Simulation summary

crystal; case; method; remark; result
cyclo[C(CH2CH)CH(O)CHCHCHCH]_ad + O_ad → cyclo[C(CHCH)CH(O)CHCHCHCH]_ad + OH_ad on the (10-11) surface of Ru; -; harmonic transition-state theory on RPBE//rev-vdW-DF2; -; "log10 of the forward rate constant in s⁻¹ (200 °C, per site at unit coverages) -0.9; log10 of the forward rate constant in s⁻¹ (300 °C, per site at unit coverages) 1.6; log10 of the forward rate constant in s⁻¹ (400 °C, per site at unit coverages) 3.4; log10 of the backward rate constant in s⁻¹ (300 °C, per site at unit coverages) 2.2"
surface reaction MoCl5_ads → MoCl4_ads + Cl_ads on Mo(110) with 6.2 × 10¹⁴ cm⁻² of preadsorbed O; in-plane cell area 1.12 nm²; harmonic transition-state theory on optB88-vdW//rev-vdW-DF2; "the same calculation in rev-vdW-DF2 missed its lab check on clean surfaces' barriers; the layer rearranges into a higher form than its reference, and a lower one may exist; it may split as it lands; the saddle has no imaginary mode on a rigid slab; may be too fast, as any rise to the separated fragments isn't counted"; "log10 of the forward rate constant in s⁻¹ (200 °C) 11.8; log10 of the forward rate constant in s⁻¹ (300 °C) 12.0; log10 of the forward rate constant in s⁻¹ (400 °C) 12.0"